[PET-OMat-S (machine-learned potential)] Co₂Al₂Sn (P3̄m1, #164): C44 = 61.77 GPa, Voigt-Reuss-Hill Poisson ratio ν_VRH = 0.283, longitudinal sound velocity v_l (polycrystalline) = 5.853 km s⁻¹, polycrystalline transverse sound velocity = 3.218 km s⁻¹, Debye temperature from elastic constants = 431.8 K
[HSE06] Cu₂AlBSe₄ (Ama2, #40): calculated bandgap energy = 1.04 eV